DFT results

## CsCl-type YAg(110) on top of zinc-blende BN(110)
r²SCAN+rVV10 results
remark: this method failed a lab check: work of separation
interfacial work of separation: 1.72 J/m2

## tetragonal BaTiO₃(110) deposited on orthorhombic V₂MoO₈(010)
r²SCAN+rVV10 with HSE06 band edges results
VBM of BaTiO₃ relative to V₂MoO₈: -0.43 eV
CBM of BaTiO₃ relative to V₂MoO₈: 0.91 eV